amorphous Al<sub>2</sub>O<sub>3</sub>/amorphous InGaZn<sub>4</sub>O<sub>7</sub> heterostructure, added C atom (bonded to 1 H at 1.09 Å and 4 Zn at 1.92 to 2.05 Å; 2.0 Å into the amorphous InGaZn4O7 from the interface) at C on O's site with added H (charge -1; 1.6 Å into the amorphous InGaZn4O7 from the interface) in a stack
functional: PBEsol ΔSCF on HSE06 geometries
remark: atoms' shifts narrowly missed their lab check; one small model of the interface; a lower structure may be missing
core-level C 1s binding energy (from the valence band maximum of amorphous InGaZn4O7, calibrated to one measured line): 280.81 eV

methylated amorphous SiO2 (a model of SiOCH), with 2.8 Si-CH3 and 1.4 OH per nm², reaction O-H* + Ru(tmm)(CO)3 → O-Ru(CO)3(tmm·H)* (Ru(tmm)(CO)3 = tricarbonyl(trimethylenemethane)ruthenium) at a full inhibitor layer of (dimethylamino)dimethyl(octyl)silane (bound by SiMe2(nOct)(NMe2) + H* → SiC10H23* + C2H7N; 0.7 per nm²), 1.45 nm² cell
functional: optB88-vdW//r²SCAN+rVV10
remark: not checked against measurements; one patch of a glass that a learned potential made; the slab may have a lower form
transition-state energy (relative to the separated reactants): 1.89 eV
activation barrier (from the adsorbed state): 2.62 eV
shift of the transition-state energy by the inhibitor (inhibited less uninhibited surface, each at its best site): 1.67 eV
reaction energy (from the separated reactants to the adsorbed products): 1.06 eV

GaN (wurtzite), Mg content 16.7% and Ta content 8.33% of cation sites, stress-free, one quasi-random Ga36Mg8Ta4N48 cell
functional: r²SCAN+rVV10
remark: not checked against measurements
static permittivity perpendicular to c (at fixed strain): 10.06
static permittivity along c (at fixed strain): 11.29

HfO<sub>2</sub>:Mn (Pca2₁, 9.38% cation-site substitution, 4.69% of O sites vacant for charge balance), stress-free, one quasi-random Hf29Mn3O61 cell
functional: GGA-PBEsol
remark: not checked against measurements; the polar phase is strongly distorted
lattice constant a: 5.174 Å
lattice constant b: 5.037 Å
lattice constant c: 5.063 Å

a free-standing (001) film of 6 cation layers cut from antipolar orthorhombic (Pbca) HfO2, indexed on a 10.0 × 5.2 × 5.0 Å cell, with 2 × (O replaced by NH) on each face per 52 Å² cell
functional: r²SCAN+rVV10
remark: not checked against measurements
mean cation Bader charge in cation layer 1 (counted from the surface, mean of both faces): 2.55 e
mean cation Bader charge in cation layer 2 (counted from the surface, mean of both faces): 2.62 e
mean cation Bader charge in cation layer 3 (counted from the surface, mean of both faces): 2.66 e

gaseous RuH2F2⁺, quartet, rearranged, cation of: difluorodihydridoruthenium
functional: ωB97X-D3(BJ)
shortest Ru-H distance: 1.547 Å
shortest Ru-F distance: 1.781 Å

SiMe3(OH) adsorbed on bare cubic TaN(100), distorted, coverage 0.65 per nm², intact
functional: r²SCAN+rVV10
remark: the thin slab distorts; the surface is metastable, as it has a lower form; at best metastable, as a reacted form is lower in r2SCAN+rVV10
deformation energy of the surface: 0.10 eV
deformation energy of the adsorbate: 0.10 eV
interaction energy of the deformed adsorbate and surface: -1.66 eV
nonlocal dispersion term of the adsorption energy: -0.46 eV

CoSi<sub>2</sub> in No. 225, suspended (110)-oriented film, 0.38 nm in thickness,, 2 atomic layers
functional: RPBE on rescaled r²SCAN geometries
remark: this method missed its lab check on elements' work functions
work function: 4.67 eV

splitting of RhCl(PF<sub>3</sub>)* into RhCl* and PF<sub>3</sub>* on the (111) face of rhodium with preadsorbed oxygen at 6.0 × 10¹⁴ cm⁻², 1.01 nm² cell
functional: harmonic transition-state theory on r²SCAN+rVV10//rev-vdW-DF2
remark: the same calculation in rev-vdW-DF2 missed its lab check on clean surfaces' barriers; the barrier may be too high, as the path starts above the reactants' lowest state; the layer rearranges into a higher form than its reference, and a lower one may exist; the barrier may be too low, as DFT didn't follow the whole path; the slab's lower magnetic state isn't used
log10 of the forward rate constant in s⁻¹ (200 °C): 4.3
log10 of the forward rate constant in s⁻¹ (300 °C): 5.8
log10 of the forward rate constant in s⁻¹ (400 °C): 6.8
log10 of the backward rate constant in s⁻¹ (300 °C, per site at unit coverages): 0.8

NiAl in No. 221, suspended (110)-oriented film, 1.82 nm in thickness,, 9 atomic layers, with 8.6 N atoms/nm² adsorbed in an ordered layer on the top face
functional: r²SCAN
remark: the adsorbed layer is unstable against desorbing as molecules
relaxed interlayer spacing (layers 1 and 2 from the top): 2.107 Å
relaxed interlayer spacing (layers 2 and 3 from the top): 2.031 Å
relaxed interlayer spacing (layers 3 and 4 from the top): 2.020 Å

clean (0001) surface of ruthenium, N atom (in C8H24N4Ta; bonded to 2 C and Ta) of the adsorbed product of the step Ta(NMe2)5 → Ta(NMe2)4* + NMe2*, coverage 0.99 per nm²
functional: PBEsol ΔSCF on r²SCAN+rVV10 geometries
remark: its lab check passed, but had no case like this; the product may have lower forms; the hole is probably overscreened in this small cell; a charge-transfer final state, so the main line may lie higher
core-level N 1s binding energy (from the Fermi level, calibrated to one measured line): 398.35 eV

amorphous In-Ga-O with In:Ga = 1:1, O atom (bonded to 2 In and 1 Ga; to 3 In and 1 Ga without the defect; 2.87 Å from the defect) at an O vacancy holding one H (charge -1; as H on metal; the missing O was bonded to 1 In and 2 Ga; nearest metals In at 1.5 Å, Ga at 1.7 Å, Ga at 2.7 Å, Ga at 3.5 Å and In at 3.7 Å)
functional: r²SCAN
remark: such values missed their lab check; a learned potential made the glass; metals trap two of the electrons, and in HSE06 such forms are almost never as stable as charge +1
quadrupole coupling C_Q of ¹⁷O: 4.21 MHz
field-gradient asymmetry η: 0.67